According to WC, InGaAl₄P₆ (space group P3m1, trigonal) (-3% (0001) biaxial strain) has a calculated electronic band gap of 0.6 eV. At the HISS level, RhAg₄ (space group I4/m, tetragonal) shows a near-Fermi-level density of states (DOS, window half-width ≈ 0.2 eV) of 0.262 states/eV per atom. At the HSE06 hybrid DFT level, MoAs₂ (space group Cmc2₁, orthorhombic) shows a near-Fermi-level density of states (DOS, window half-width ≈ 0.2 eV) of 0.093 states/eV per atom. According to HSE06 hybrid DFT, Ga₄BSb₅ (space group Imm2, orthorhombic) has a calculated electronic band gap of 0.7 eV. At the mBEEF level, ZrPdNiGa (space group F4̄3m, cubic) shows a mean atomic volume of 15 Å³/atom. According to GFN1-xTB (tight binding), PtS (space group P42/mmc) (-1.6% biaxial strain in the (110) plane) (remark: doubtful: it relaxed to a cell whose proportions differ from the given one's by over 8%; without LO-TO splitting) has a highest optical phonon frequency at Γ of 383 cm-1. According to HSE12, KCsAl₂Si₂ (space group P4mm, tetragonal) has a calculated electronic band gap of 0.0 eV. At the M06-SX level, RbP₃ (space group I4/mcm, tetragonal) shows a calculated electronic band gap of 2.1 eV.